Computed values

Formula, System, Functional, Remark, Bader charge of the attacked Ca [e], Bader charge of the leaving O [e], Bader charge of the molecule's N [e], Bader charge of the transferred H [e]
amorphous CaMgSi₂O₆ network, "reaction Ca-O + NH3 → Ca-NH2 + H-O of one molecule with one Ca-O bond, at one 2.38 Å bond picked for a low transition state, with the attacked Ca bonded to 5 O, and the leaving O to 1 Si and 3 Ca at angles of 112°, 118° and 136° to the bond, at the transition state", r2SCAN+rVV10, a learned potential made the glass; other bonds change too, 1.60, -1.48, -1.44, 0.65